First-principles data

| Compound | Symmetry | System | Functional | Remark | Result |
|---|---|---|---|---|---|
| Sn_5/Gr | - | lowest-energy structure found, unreacted with the surface | DFT-PBEsol | the same calculation in r2SCAN+rVV10 missed its lab check | E_b/n relative to isolated adatoms (positive = attractive) 2.29 eV; binding energy of one atom to the rest of the adsorbed cluster, relative to an isolated adatom (positive if bound) 3.02 eV; energy to split into supported clusters of 3 and 2 atoms 4.43 eV |
| gas-phase dissociative electron attachment e⁻ + SiCpCl3 → SiCl3 + Cp⁻ | - | - | r2SCAN-D4//ωB97X-D3(BJ) | not checked against measurements | E_th (thermochemical, 0 K) 1.20 eV |
| otherwise H-passivated Ge(001)-2×1 surface | - | reaction Cl* + H* → HCl(g) (recombinative desorption) with one atom from each of two neighbouring top atoms that aren't dimerised (GeH-Cl and GeH-H), 2.56 nm² surface cell | HSE06-D3(BJ)//r2SCAN+rVV10 | r2SCAN+rVV10 missed its lab check on barriers; a lower path may exist | activation barrier 2.01 eV; reverse reaction barrier relative to the adsorbed product state 1.62 eV |
| extra O atom at an interstitial site near the amorphous HfO2/amorphous InGaZnO4 interface | - | 0.5 Å into the amorphous HfO2 from interface 1, bonded to 1 Hf + 1 O + 1 Zn at charge 0, bonded to 1 Hf + 1 In + 1 Zn at charge -2 | HISS | one site in one model; a metastable level in HSE06; includes a wider rearrangement of the stack; not converged with the cell's size; its depth differs with its charge; the same calculation in HSE06 missed its lab check | thermodynamic charge-state transition energy (-1/-2) measured from the valence band top of amorphous InGaZnO4 1.75 eV |
| gas-phase dissociation InH2(OiPr)⁻ → InH(OiPr) + H⁻ | - | - | ωB97M-V//ωB97X-D3(BJ) | not checked against measurements | 0 K dissociation energy 2.92 eV |
| Cu (copper) | Fm-3m | randomly distributed C interstitials, 12.0 defects per 100 lattice sites | LDA on PBEsol geometries | - | DOS at E_F 0.32 states/(eV atom) |
| Ni(CO)_ads → Ni_ads + CO_ads step on the Si-terminated NiSi2(111) surface | - | - | rev-vdW-DF2 | this method missed its lab check; no saddle was found on the path | E_a along the proposed path (from the adsorbed reactant) 1.35 eV |
| Si0.5Ge0.5(100) with Si–OH and Ge–H on every dimer, alternating sides along the dimer row | - | Hf atom (in C6H18HfN3; bonded to 3 N, and to O of the surface) of the adsorbed product of the step O-H* + Hf(NMe2)4 → O-Hf(NMe2)3* + HNMe2, coverage 0.82 × 10¹⁴ cm⁻² | PBEsol ΔSCF on r2SCAN+rVV10 geometries | not checked against measurements; one random arrangement of the alloy; the product may have lower forms; less sure for a transition metal in a compound | Hf 4f7/2 binding energy shift relative to Hf bonded to 4 N in gas-phase Hf(NMe2)4 -0.49 eV |